compound & space group & theory & incompressibility [GPa] \\
\hline
Be1 Cd3 S4 & I-42m, No. 121 & r2SCAN+rVV10 & 71 \\
Tm2Cr2C3 & C2/m & DFT-r2SCAN & 164 \\
Mn5Ir & Cmmm & DFT-r2SCAN & 108 \\
Ca2 O7 V2 & P-1, No. 2 & DFT-r2SCAN & 76 \\